First-principles data

PBE0-D3(BJ)//ωB97X-D3(BJ) gives the gas-phase ion-pair formation e⁻ + Sb(SiMe3) → Sb⁻ + SiMe3⁺ + e⁻ (remark: not checked against measurements) a reaction threshold energy from thermochemistry at 0 K of 7.52 eV.

PBE0-D3(BJ)//ωB97X-D3(BJ) predicts that the gas-phase dissociative electron attachment e⁻ + In(NEtMe)3 → In(NEtMe)2⁻ + NEtMe (remark: not checked against measurements) has a reaction threshold energy from thermochemistry at 0 K of 0.27 eV.

ωB97M-V//ωB97X-D3(BJ) gives F⁻ formation from gaseous HfHF3 by electron-induced ion-pair dissociation, leaving HfHF2⁺ (remark: not checked against measurements) a reaction threshold energy from thermochemistry at 0 K of 11.45 eV.

r2SCAN-D4//ωB97X-D3(BJ) gives the loss of Cl⁻ from MoCl2Br2 on gas-phase electron attachment to leave neutral MoClBr2 (remark: not checked against measurements) a reaction threshold energy from thermochemistry at 0 K of 0.12 eV.

B2GP-PLYP-D3(BJ)//ωB97X-D3(BJ) predicts that the gas-phase dissociative ionization e⁻ + Rh(MeCp)(C4H6) → Rh(C4H6) + MeCp⁺ + 2 e⁻ (ligand: butadiene) (remark: not checked against measurements; a ground state's spin is unsure) has a reaction threshold energy from thermochemistry at 0 K of 12.69 eV.

r2SCAN-D4//ωB97X-D3(BJ) predicts that the gas-phase electron–OsBr3 collision process yielding the OsBr2⁺ fragment ion, a neutral Br atom and 2 free electrons (remark: not checked against measurements) has a reaction threshold energy from thermochemistry at 0 K of 11.69 eV.

PBE0-D3(BJ)//ωB97X-D3(BJ) predicts that the gas-phase dissociative electron attachment e⁻ + Al(OMe) → Al + OCH3⁻ (remark: not checked against measurements) has a reaction threshold energy from thermochemistry at 0 K of 3.41 eV.

PBE0-D3(BJ)//ωB97X-D3(BJ) gives the gas-phase dissociative ionization e⁻ + Me2SO → CH3S(O)CH2 + H⁺ + 2 e⁻ (parent molecule: dimethyl sulfoxide) (remark: not checked against measurements) a reaction threshold energy from thermochemistry at 0 K of 17.79 eV.

r2SCAN-D4//ωB97X-D3(BJ) gives the gas-phase dissociative ionization e⁻ + Sc(OMe) → Sc + OCH3⁺ (rearranged) + 2 e⁻ (remark: not checked against measurements) a reaction threshold energy from thermochemistry at 0 K of 12.04 eV.

r2SCAN-D4//ωB97X-D3(BJ) predicts that the gas-phase dissociative electron attachment e⁻ + MoCl3(NMe2) → MoCl3⁻ + NMe2 (remark: not checked against measurements) has a reaction threshold energy from thermochemistry at 0 K of 0.55 eV.

PBE0-D3(BJ)//ωB97X-D3(BJ) gives the gas-phase dissociative electron attachment e⁻ + Nb(NtBu)Br2 → NbBr2 + NtBu⁻ (remark: not checked against measurements) a reaction threshold energy from thermochemistry at 0 K of 5.05 eV.

B2GP-PLYP-D3(BJ)//ωB97X-D3(BJ) gives the gas-phase dissociative electron attachment e⁻ + TeMeBr → TeBr⁻ + CH3 (remark: not checked against measurements) a reaction threshold energy from thermochemistry at 0 K of -0.15 eV.

ωB97M-V//ωB97X-D3(BJ) predicts that the gas-phase dissociative electron attachment e⁻ + FeCpH(CO) → FeCpH⁻ + CO (remark: not checked against measurements; far from the other functionals) has a reaction threshold energy from thermochemistry at 0 K of -0.13 eV.

B2GP-PLYP-D3(BJ)//ωB97X-D3(BJ) gives the gas-phase ion-pair formation e⁻ + RhF(CO)3 → Rh(CO)3⁺ + F⁻ + e⁻ (remark: not checked against measurements) a reaction threshold energy from thermochemistry at 0 K of 8.45 eV.

r2SCAN-D4//ωB97X-D3(BJ) predicts that Cl⁻ formation from gaseous HfCl4(OH2) by electron-induced ion-pair dissociation, leaving HfCl3(OH2)⁺ (remark: not checked against measurements) has a reaction threshold energy from thermochemistry at 0 K of 7.66 eV.

B2GP-PLYP-D3(BJ)//ωB97X-D3(BJ) predicts that the gas-phase ion-pair formation e⁻ + SnMe(NMe2)2 → Sn(NMe2)2⁺ + CH3⁻ + e⁻ (remark: not checked against measurements) has a reaction threshold energy from thermochemistry at 0 K of 7.94 eV.

r2SCAN-D4//ωB97X-D3(BJ) gives the ionizing electron–Rh(O2CH) collision yielding neutral Rh, a rearranged O2CH cation and 2 free electrons in the gas phase (remark: not checked against measurements; a ground state's spin is unsure; an atom's spin-orbit lowering may be too small) a reaction threshold energy from thermochemistry at 0 K of 11.30 eV.

r2SCAN-D4//ωB97X-D3(BJ) predicts that O⁻ formation from gaseous PtOBr2 by electron-induced ion-pair dissociation, leaving PtBr2⁺ (remark: not checked against measurements; a ground state's spin is unsure) has a reaction threshold energy from thermochemistry at 0 K of 11.52 eV.

PBE0-D3(BJ)//ωB97X-D3(BJ) gives F⁻ formation from gaseous ZnFBr by electron-induced ion-pair dissociation, leaving ZnBr⁺ (remark: not checked against measurements) a reaction threshold energy from thermochemistry at 0 K of 10.46 eV.

CCSD(T)//ωB97X-D3(BJ) gives the NH2CH2CH2⁻ + NH2 channel of dissociative attachment to H2NCH2CH2NH2 in the gas phase (parent molecule: ethylenediamine) (remark: not checked against measurements) a reaction threshold energy from thermochemistry at 0 K of 3.35 eV.

B2GP-PLYP-D3(BJ)//ωB97X-D3(BJ) predicts that OH⁻ formation from GaF(OH)2 by gas-phase DEA with loss of neutral GaF(OH) (remark: not checked against measurements) has a reaction threshold energy from thermochemistry at 0 K of 2.57 eV.

CCSD(T)//ωB97X-D3(BJ) predicts that the gas-phase electron–TiHF collision process yielding the TiF⁺ fragment ion, a neutral H atom and 2 free electrons (remark: not checked against measurements) has a reaction threshold energy from thermochemistry at 0 K of 9.82 eV.

r2SCAN-D4//ωB97X-D3(BJ) predicts that the gas-phase dissociative ionization e⁻ + CaBr2 → CaBr⁺ + Br + 2 e⁻ (remark: not checked against measurements) has a reaction threshold energy from thermochemistry at 0 K of 10.31 eV.

ωB97M-V//ωB97X-D3(BJ) gives the gas-phase ion-pair formation e⁻ + ZrF3(NH2) → ZrF2(NH2)⁺ + F⁻ + e⁻ (remark: not checked against measurements) a reaction threshold energy from thermochemistry at 0 K of 10.38 eV.